formula	system	method	remark	result
wurtzite AlN with B on 4.17% of the cation sites	(0001) film at +3% biaxial strain, one quasi-random Al46B2N48 cell	GGA-PBEsol	not checked against measurements	static dielectric constant perpendicular to c at fixed strain 9.17; ε_zz (static, z ∥ c) at constant strain 10.68
V_O with added H near the a-Al2O3/a-InGaZnO4 interface	2.4 Å into the amorphous InGaZnO4 from interface 1	HSE	one site in one model; the passivant doesn't stay bonded at the defect; its depth differs with its charge; this method missed its lab check	69Ga isotropic hyperfine interaction at the main spin-bearing atom, charge state +2 3743.2 MHz
CH3Br adsorbed on Mo(110)	-	RPBE//rev-vdW-DF2	the same calculation in rev-vdW-DF2 missed its lab check	chemisorption or physisorption energy (negative if bound) -0.24 eV; energy of formation from CH4(g), HBr(g) and H2(g) 0.60 eV
a-SiCN:H with 39 at.% H (modeled as Si36N22C28H54)	reaction Si-H + H2O → Si-OH + H2 of one molecule with one Si-H bond, at one 1.49 Å bond picked for a low transition state, with the attacked Si bonded to 1 H, 2 N and 1 C, and the leaving H to 1 Si	r²SCAN on r²SCAN+rVV10 geometries	not checked against measurements; the glass is a bond-switching model	energy of the pre-reaction complex relative to the gas-phase molecule and the bare glass -0.27 eV
clean NiSi(010) slab (Miller indices referred to the Pnma cell with b shortest)	intact adsorbed thiophene, coverage 0.89 per nm²	r²SCAN on r²SCAN+rVV10 geometries	the thin slab distorts; the surface is metastable, as it has a lower form	work function after adsorption 3.99 eV
gaseous CoHI(CO)3	-	ωB97M-V//ωB97X-D3(BJ)	-	multiplicity of the most stable spin state 2
gas-phase reaction WF6 + C6H5OH → W(OC6H5)F5 + HF	second reactant: a molecular model of a phenolic hydroxyl; surface modeled: an oxidised carbon mask, or a resist	transition-state theory with Eckart tunneling on PBE0-D3(BJ)//ωB97X-D3(BJ)	not checked against measurements	log₁₀[k_∞(100 °C)/(cm³ molec⁻¹ s⁻¹)] -25.0; log₁₀[k_∞(200 °C)/(cm³ molec⁻¹ s⁻¹)] -22.9; log₁₀[k_∞(300 °C)/(cm³ molec⁻¹ s⁻¹)] -21.5; log₁₀[k_∞(400 °C)/(cm³ molec⁻¹ s⁻¹)] -20.6
the gas-phase reaction RuOF2 → RuOF + F	-	a collision-limit estimate on r²SCAN-D4//PBE0-D3(BJ) with Lindemann falloff	not checked against measurements; a ground state's spin is unsure	upper bound on the rate constant as log10(k/s⁻¹), 300 °C, 100 Pa N2 -26.9